Calculated properties

formula & space group & case & functional & remark & activation energy of diffusion, formation plus migration (in the basal plane, stoichiometric crystal at 300 °C) [eV] & activation energy of diffusion, formation plus migration (along c, stoichiometric crystal at 300 °C) [eV] \\
\hline
MoSi2 & I4/mmm & Mo-Si divacancy & PBEsol & the same calculation in r2SCAN missed its lab check on diffusion in compounds; a lower path may exist; may not be converged with the cell's size & 7.92 & 8.89 \\